Simulation summary

According to transition-state theory on r2SCAN+rVV10, tetrakis(dimethylamido)hafnium adsorbed on amorphous HfO2 with 6.7 F per nm² (1.19 nm² cell, gas at 10 Pa) (remark: not checked against measurements; one patch of a glass that a learned potential made; the slab has a lower form) has a log10 of the equilibrium fractional coverage by the intact molecule, ignoring reactions (250 °C) of 0.0.
At the transition-state theory on rev-vdW-DF2//r2SCAN+rVV10 level, HfCl4 adsorbed on a full inhibitor layer of (dimethylamino)dimethyl(octyl)silane (bound by SiMe2(nOct)(NMe2) + H* → SiC10H23* + C2H7N; 2.8 per nm²) on amorphous SiO2 with 4.1 OH per nm² (1.45 nm² cell, gas at 10 Pa) (remark: not checked against measurements; one patch of a glass that a learned potential made; the slab has a lower form; with estimated vibrations) shows a log10 of the equilibrium fractional coverage by the intact molecule, ignoring reactions (250 °C) of -8.0.
According to transition-state theory on optB88-vdW//r2SCAN+rVV10, the reaction [C4H10O3Si]H* + Hf(NMe2)4 → [C4H10O3Si]Hf(NMe2)3* + HNMe2 (Hf(NMe2)4 = tetrakis(dimethylamido)hafnium) at a full inhibitor layer of butyltrihydroxysilane (bound by Si(nBu)(OH)3 → SiC4H11O3* + ½ H2; 5.1 per nm²), less one molecule per cell, on bare Ru(0001) slab (in-plane cell area 1.57 nm², pressure of the gas 10 Pa) (remark: not checked against measurements; a product has no bond to the surface, and might desorb; the reference layer relaxed to a lower form; with estimated vibrations) has a log10 of the net rate per site in s⁻¹, ignoring competing reactions (150 °C) of -5.3, a log10 of the net rate per site in s⁻¹, ignoring competing reactions (250 °C) of -5.5 and a log10 of the net rate per site in s⁻¹, ignoring competing reactions (350 °C) of -5.7.
According to rev-vdW-DF2//r2SCAN+rVV10, the reaction [C4H7O]* + Mo(CO)6 → [C4H7O]Mo(CO)5* + CO at a full inhibitor layer of butanal (bound by butanal → C4H7O* + ½ H2; 5.6 per nm²) on bare TiN(100) (1.78 nm² cell) (remark: not checked against measurements; an unconfirmed saddle) has a transition-state energy (relative to the separated reactants) of 2.44 eV and an activation barrier (from the adsorbed state) of 2.88 eV.
According to r2SCAN+rVV10, the reaction Ru(EtCp)2 → C14H17Ru* + H* (by C-H scission; Ru(EtCp)2 = bis(ethylcyclopentadienyl)ruthenium) at a full inhibitor layer of butanethiol (bound by BuSH → C4H9S* + ½ H2; 5.9 per nm²) on bare Cu(100) slab (1.01 nm² supercell) (remark: not checked against measurements; a surface atom is drawn up, over an unknown barrier; crowded by its periodic images; from a constrained structure, not a true saddle; its electronic state is in doubt) has an activation barrier (from the adsorbed state) of 4.79 eV.
According to transition-state theory on optB88-vdW//r2SCAN+rVV10, the reaction [C4H9S]* + Hf(NMe2)4 → NMe2* + [C4H9S]Hf(NMe2)3 (Hf(NMe2)4 = tetrakis(dimethylamido)hafnium) at a full inhibitor layer of butanethiol (bound by BuSH → C4H9S* + ½ H2; 6.1 per nm²) on bare W(110) slab (in-plane cell area 1.48 nm², pressure of the gas 10 Pa) (remark: not checked against measurements; an inhibitor lifts off the surface, over an unknown barrier; from a constrained structure, not a true saddle; the final products' energy is unknown; with estimated vibrations) has a log10 of the net rate per site in s⁻¹, ignoring competing reactions (150 °C) of -94.5, a log10 of the net rate per site in s⁻¹, ignoring competing reactions (250 °C) of -77.7 and a log10 of the net rate per site in s⁻¹, ignoring competing reactions (350 °C) of -66.3.